DFT results

When a platinum interstitial defect in GaP is calculated with r2SCAN with HSE06 band edges (remark: a lower state may be missing), the zero phonon line (electron capture at charge +1) is 1.81 eV, the relaxation energy (electron capture at charge +1) is 0.22 eV, the mean phonon energy (electron capture at charge +1) is 25 meV, the lower bound on the Huang Rhys factor (electron capture at charge +1) is 9.0, the classical barrier to nonradiative capture (electron capture at charge +1) is 2.84 eV and the emission width at 300 K (electron capture at charge +1) is 0.26 eV.
When substitutional ruthenium on the indium site in InSb is calculated with HSE06 (remark: an unsure finite-size correction; this method missed its lab check on levels), the zero phonon line (hole capture at charge 0) is 0.20 eV.
We ran DD-RSH-CAM on a nitrogen interstitial defect in luzonite Ga0.75Al0.25As (ordered phase of the alloy) (remark: a lower state may be missing; this method missed its lab check on levels) and found that its zero phonon line (electron capture at charge 0) is 1.01 eV, its relaxation energy (electron capture at charge 0) is 0.50 eV, its mean phonon energy (electron capture at charge 0) is 30 meV, its lower bound on the Huang Rhys factor (electron capture at charge 0) is 16.7, its classical barrier to nonradiative capture (electron capture at charge 0) is 0.13 eV and its emission peak if radiative (electron capture at charge 0) is 0.51 eV.
We ran HSE06 on a nickel interstitial defect in hawleyite (CdS) (remark: a lower state may be missing; this method missed its lab check on levels) and found that its zero phonon line (electron capture at charge +2) is 1.35 eV, its relaxation energy (electron capture at charge +2) is 0.49 eV, its mean phonon energy (electron capture at charge +2) is 23 meV, its lower bound on the Huang Rhys factor (electron capture at charge +2) is 21.0, its classical barrier to nonradiative capture (electron capture at charge +2) is 0.38 eV and its emission peak if radiative (electron capture at charge +2) is 0.86 eV.
We ran r2SCAN+rVV10 with HSE06 band edges on substitutional palladium on the zinc site in ordered Mg0.5Zn0.5Se in P-4m2, #115 (ordered phase of the alloy) and found that its zero phonon line (hole capture at charge -1) is 1.69 eV, its relaxation energy (hole capture at charge -1) is 0.30 eV, its mean phonon energy (hole capture at charge -1) is 26 meV, its lower bound on the Huang Rhys factor (hole capture at charge -1) is 11.6, its classical barrier to nonradiative capture (hole capture at charge -1) is 1.57 eV and its emission width at 300 K (hole capture at charge -1) is 0.31 eV.
When Mo on Mg's site in MgZn7Se8 in F-43m (an ordered alloy) is calculated with HSE06, the zero phonon line (electron capture at charge +2) is 1.54 eV, the relaxation energy (electron capture at charge +2) is 0.41 eV, the mean phonon energy (electron capture at charge +2) is 23 meV, the lower bound on the Huang Rhys factor (electron capture at charge +2) is 17.7, the classical barrier to nonradiative capture (electron capture at charge +2) is 0.78 eV and the emission peak if radiative (electron capture at charge +2) is 1.13 eV.
When Fe on Y's site in YAG (Y3Al5O12) in Ia-3d is calculated with r2SCAN with HSE06 band edges (remark: this method missed its lab check on levels), the zero phonon line (hole capture at charge -1) is 3.45 eV, the relaxation energy (hole capture at charge -1) is 0.94 eV, the mean phonon energy (hole capture at charge -1) is 64 meV, the lower bound on the Huang Rhys factor (hole capture at charge -1) is 14.7, the classical barrier to nonradiative capture (hole capture at charge -1) is 1.66 eV and the emission width at 300 K (hole capture at charge -1) is 0.63 eV.
When interstitial Au in ferroelectric LiTaO3 in R3c is calculated with r2SCAN with HSE06 band edges (remark: a lower state may be missing; a charge may not be stable; the guest may have taken a host atom's site), the zero phonon line (electron capture at charge +2) is 3.23 eV, the relaxation energy (electron capture at charge +2) is 1.01 eV, the mean phonon energy (electron capture at charge +2) is 59 meV, the classical barrier to nonradiative capture (electron capture at charge +2) is 1.23 eV and the emission width at 300 K (electron capture at charge +2) is 0.64 eV.
When substitutional antimony on the titanium site in rhombohedral BaTiO3 is calculated with DD-RSH-CAM (remark: this method missed its lab check on levels), the zero phonon line (hole capture at charge 0) is 3.78 eV, the relaxation energy (hole capture at charge 0) is 1.12 eV, the mean phonon energy (hole capture at charge 0) is 81 meV, the lower bound on the Huang Rhys factor (hole capture at charge 0) is 13.9, the classical barrier to nonradiative capture (hole capture at charge 0) is 1.57 eV and the emission peak if radiative (hole capture at charge 0) is 2.66 eV.
We ran r2SCAN with HSE06 band edges on an argon interstitial defect in Zn2SnO4 in P4_122, #91 (remark: the carriers may be the host's own; a lower state may be missing; the guest may have taken a host atom's site) and found that its zero phonon line (hole capture at charge +1) is 1.69 eV.
We ran DD-RSH-CAM on substitutional manganese on the indium site in ordered In0.5Al0.5P in P-4m2, #115 (remark: this method missed its lab check on levels) and found that its zero phonon line (electron capture at charge 0) is 1.96 eV, its relaxation energy (electron capture at charge 0) is 0.16 eV, its mean phonon energy (electron capture at charge 0) is 35 meV, its lower bound on the Huang Rhys factor (electron capture at charge 0) is 4.6, its classical barrier to nonradiative capture (electron capture at charge 0) is 4.99 eV and its emission peak if radiative (electron capture at charge 0) is 1.80 eV.
We ran r2SCAN+rVV10 with HSE06 band edges on Se on Sb's site in AlSb in F-43m (remark: this method missed its lab check on levels) and found that its zero phonon line (hole capture at charge 0) is 1.56 eV, its relaxation energy (hole capture at charge 0) is 0.09 eV and its emission width at 300 K (hole capture at charge 0) is 0.16 eV.